First-principles data

According to RPBE//rev-vdW-DF2, the reaction Ru(hfac)2(CO)2* → Ru(CF3C(O)CC(CF3)O)(hfac)(CO)2* + H* on Ru(0001) precovered with 3.8 NH per nm² (1.59 nm² cell, hfac: hexafluoroacetylacetonate) (remark: any barrier to entering the layer is left out) has an apparent activation energy relative to the gas-phase reactant of 2.97 eV.

At the RPBE//rev-vdW-DF2 level, the reaction AlH3(N(CH3)3)* → AlH2(N(CH3)3)* + H* on Mo(110) precovered with 2.9 (CH3)3CN per nm² (1.75 nm² cell) shows an apparent activation energy relative to the gas-phase reactant of -0.50 eV.